Calculated properties

| crystal | space group | method | result |
|---|---|---|---|
| ScZrCo2 | P4/mmm | r2SCAN | real dielectric function ε<sub>1</sub>(633 nm) 10; imaginary relative permittivity (2nk) at 633 nm 16 |
| Th2CuSi3 | P-6m2 | r2SCAN | magnitude of C<sub>Q</sub>(Cu) 23.1 MHz; highest ν<sub>NQR</sub>(Cu) 11.6 MHz |
| NpLiRbO<sub>3</sub> | No. 63 | r2SCAN | theoretical min. direct gap 1.18 eV; theoretical band gap with SOC 1.00 eV |
| Li3V2O2(PO4)2 | P-1 | HSE06 | theoretical min. direct gap 2.34 eV |
| In<sub>2</sub>Pd<sub>2</sub>Sr | No. 12 | r2SCAN | Im ε<sub>inter</sub> at ħω = 0.5 eV 67; Im ε<sub>inter</sub> at ħω = 0.75 eV 42; Im ε<sub>inter</sub> at ħω = 1 eV 25; Im ε<sub>inter</sub> at ħω = 1.25 eV 21; Im ε<sub>inter</sub> at ħω = 1.5 eV 24; Im ε<sub>inter</sub> at ħω = 2 eV 11 |
| Pt<sub>3</sub>SrSi<sub>2</sub> | No. 194 | r2SCAN | formation energy from the elements -0.88 eV/atom |
| NbAg<sub>7</sub>S<sub>6</sub> | No. 1 | r2SCAN | nearest-neighbour Nb–S distance 2.28 Å; nearest-neighbour Ag–S distance 2.48 Å |
| C14H10ClN3O3S | P-1 | r2SCAN+rVV10 | nearest-neighbour H–N distance 1.02 Å; nearest-neighbour C–H distance 1.08 Å; nearest-neighbour C–O distance 1.22 Å; nearest-neighbour O–N distance 1.23 Å; nearest-neighbour C–N distance 1.34 Å; shortest C–C bond length 1.38 Å |